DFT results

Crystal  System  Method  Remark  Change in boron 1s binding energy from its perfect-crystal value [eV]
zinc-blende BN  S–Be defect pair (S_N–Be_B), charge 0, atom: B with 3 N at 1.54 Å and 1 S at 1.77 Å, 1.8 Å from the defect  PBEsol ΔSCF on r²SCAN geometries  such values missed their lab check, which had only other elements  -0.20